Computed values

Crystal & System & Theory & Remark & Result \\
\hline
amorphous Ga2O3 & Ga atom (bonded to 5 O; to 4 O without the defect; 3.81 Å from the defect) at an O vacancy holding one H (charge -1; as H on metal; the missing O was bonded to 3 Ga; nearest metals Ga at 1.7 Å, Ga at 1.9 Å, Ga at 2.3 Å, Ga at 3.4 Å and Ga at 3.6 Å) & LAK on r2SCAN geometries & such values missed their lab check; a learned potential made the glass; metals trap two of the electrons, and in HSE06 such forms are almost never as stable as charge +1 & ⁷¹Ga quadrupolar coupling constant C_Q 10.3 MHz \\
amorphous InGaZnO4 of low density (5.24 g/cm³) & Ga atom (bonded to 4 O; 3.21 Å from the defect) at interstitial H (charge +1; as a hydroxyl; nearest metals Zn at 2.5 Å, In at 2.7 Å, Ga at 3.2 Å, Ga at 3.4 Å and Zn at 3.5 Å) & LAK on r2SCAN geometries & such values missed their lab check; a learned potential made the glass & ⁷¹Ga quadrupolar coupling constant C_Q -12.1 MHz \\
amorphous indium gallium oxide with an atomic In:Ga ratio of 1:1 & Ga atom (bonded to 4 O at 1.81 to 1.86 Å) (the lower in coupling of 2 such), defect-free, melt-quenched sample 2 & HSE06 on r2SCAN geometries & such values missed their lab check; a learned potential made the glass & ⁷¹Ga quadrupolar coupling constant C_Q -13.8 MHz \\
amorphous oxide with a metal composition of In:Ga:Zn = 1:3:2 & Ga atom (bonded to 4 O; 1.99 Å from the defect) at an O vacancy holding one H (charge +1; as H on metal; the missing O was bonded to 3 Ga; nearest metals Ga at 1.7 Å, Ga at 1.9 Å, Ga at 2.0 Å, Zn at 3.5 Å and Zn at 3.5 Å) & LAK on r2SCAN geometries & such values missed their lab check; a learned potential made the glass & ⁷¹Ga quadrupolar coupling constant C_Q 28.3 MHz \\
amorphous oxide with a metal composition of In:Ga:Zn = 2:3:1 & Ga atom (bonded to 5 O at 1.90 to 2.02 Å), defect-free, melt-quenched sample 2 & LAK on r2SCAN geometries & such values missed their lab check; a learned potential made the glass & ⁷¹Ga quadrupolar coupling constant C_Q 16.0 MHz \\
amorphous In-Ga oxide (In:Ga = 3:1) & Ga atom (bonded to 4 O; 3.98 Å from the defect) at interstitial H (charge -1; as a hydroxyl; nearest metals In at 2.5 Å, In at 2.7 Å, In at 2.7 Å, In at 2.7 Å and In at 2.8 Å) & HSE06 on r2SCAN geometries & such values missed their lab check; a learned potential made the glass; it may ionize in a larger cell; metals trap two of the electrons, and in HSE06 such forms are almost never as stable as charge +1 & ⁷¹Ga quadrupolar coupling constant C_Q -18.7 MHz \\
amorphous In-Ga oxide (In:Ga = 1:5) & Ga atom (bonded to 4 O at 1.84 to 1.88 Å) (the higher in coupling of 2 such), defect-free, quenched sample 1 & LAK on r2SCAN geometries & such values missed their lab check; a learned potential made the glass & ⁷¹Ga quadrupolar coupling constant C_Q 26.3 MHz \\
amorphous oxide with a metal composition of In:Ga:Zn = 2:2:1 & Ga atom (bonded to 4 O at 1.80 to 1.84 Å), defect-free, melt-quenched sample 4 & r2SCAN with semicore states & such values missed their lab check; a learned potential made the glass & ⁷¹Ga quadrupolar coupling constant C_Q 14.5 MHz \\
amorphous oxide with a metal composition of In:Ga:Zn = 2:1:1 & Ga atom (with a share of the trapped electrons; neighbours O at 1.89, 2.01 and 2.06 Å; nearest metal Ga at 2.63 Å; 1.43 Å from the defect) at an O vacancy (charge 0; the missing O was bonded to 2 Ga and 1 Zn; nearest metals Ga at 1.4 Å, Ga at 1.5 Å, Zn at 2.1 Å, Ga at 2.8 Å and Ga at 3.7 Å) & HSE06 on r2SCAN geometries & such values missed their lab check; a learned potential made the glass & ⁷¹Ga quadrupolar coupling constant C_Q -32.9 MHz; η$_{Q}$ 0.61 \\
amorphous gallium zinc oxide with an atomic Ga:Zn ratio of 5:1 & Ga atom (bonded to 4 O at 1.83 to 1.90 Å), defect-free, melt-quenched sample 1 & r2SCAN with semicore states & such values missed their lab check; a learned potential made the glass & ⁷¹Ga quadrupolar coupling constant C_Q 18.5 MHz \\
amorphous oxide with a metal composition of In:Ga:Zn = 3:1:2 & Ga atom (bonded to 5 O; to 4 O without the defect; 2.45 Å from the defect) at an O vacancy holding two H (charge +2; as one H on metal and a hydroxyl; the missing O was bonded to 2 In and 1 Ga; nearest metals In at 2.1 Å, In at 2.4 Å, Ga at 2.4 Å, Ga at 3.2 Å and Zn at 3.5 Å) & HSE06 on r2SCAN geometries & such values missed their lab check; a learned potential made the glass & ⁷¹Ga quadrupolar coupling constant C_Q -18.9 MHz \\
amorphous gallium zinc oxide with an atomic Ga:Zn ratio of 1:1 & Ga atom (bonded to 4 O; 3.87 Å from the defect) at interstitial H (charge -1; as H on metal; nearest metals Zn at 1.6 Å, Ga at 2.2 Å, Ga at 2.4 Å, Ga at 2.9 Å and Ga at 3.0 Å) & DFT-r2SCAN & such values missed their lab check; a learned potential made the glass; usually not the lowest form at this charge & ⁷¹Ga quadrupolar coupling constant C_Q 8.2 MHz; η$_{Q}$ 0.27 \\
amorphous oxide with a metal composition of In:Ga:Zn = 1:1:2 & Ga atom (bonded to 4 O; 3.52 Å from the defect) at interstitial H (charge +1; as a hydroxyl; nearest metals Zn at 2.3 Å, In at 2.6 Å, In at 2.8 Å, Ga at 2.8 Å and Zn at 3.3 Å) & DFT-r2SCAN & such values missed their lab check; a learned potential made the glass & ⁷¹Ga quadrupolar coupling constant C_Q 16.5 MHz; η$_{Q}$ 0.32 \\
amorphous oxide with a metal composition of In:Ga:Zn = 1:3:6 & Ga atom (bonded to 4 O at 1.82 to 1.91 Å), defect-free, melt-quenched sample 3 & r2SCAN with semicore states & such values missed their lab check; a learned potential made the glass & ⁷¹Ga quadrupolar coupling constant C_Q 15.6 MHz \\
amorphous oxide with a metal composition of In:Ga:Zn = 4:2:3 & Ga atom (bonded to 4 O; 3.57 Å from the defect) at an O vacancy (charge +2; the missing O was bonded to 1 Ga and 2 Zn; nearest metals Zn at 2.0 Å, Ga at 2.1 Å, Zn at 2.3 Å, In at 3.5 Å and Ga at 3.6 Å) & LAK on r2SCAN geometries & such values missed their lab check; a learned potential made the glass & ⁷¹Ga quadrupolar coupling constant C_Q 19.2 MHz \\
amorphous indium gallium oxide with an atomic In:Ga ratio of 1:2 & Ga atom (with a share of the trapped electrons; neighbours O at 1.89, 1.92 and 1.94 Å; nearest metal Ga at 2.72 Å; 1.59 Å from the defect) at an O vacancy (charge 0; the missing O was bonded to 1 In and 2 Ga; nearest metals Ga at 1.6 Å, Ga at 1.7 Å, In at 2.2 Å, In at 3.3 Å and Ga at 3.5 Å) & HSE06 on r2SCAN geometries & such values missed their lab check; a learned potential made the glass & ⁷¹Ga quadrupolar coupling constant C_Q -19.7 MHz; η$_{Q}$ 0.82 \\